First-principles data

Compound	Space group	System	Theory	Phonon thermal conductivity [W m-1 K-1]	Lattice thermal conductivity κl in the absence of isotopic disorder [W m-1 K-1]	κL at 100 nm grain size [W m-1 K-1]	Thermal diffusivity α (lattice only) [mm²/s]	Constant-volume heat capacity [MJ/(m³ K)]	Anharmonic phonon linewidth as a percentage of phonon frequency (weighted by heat capacity)
Ni₂TiO₄	Fd-3m	at 600 kelvin	r2SCAN+U	11	11	6.7	3.0	3.69	3.1